Simulation summary

trigonal LiNbO3, substitutional hafnium on the niobium site (HfNb), 1 in 8
functional: GGA-PBE
remark: doubtful
net spin moment of the cell: 0.999 μB
largest spin moment on one atom: 0.104 μB

KBe2BO3F2 (R32), N substituting for O, 1 in 12
functional: TPSS
net spin moment of the cell: 1 μB
largest spin moment on one atom: 0.562 μB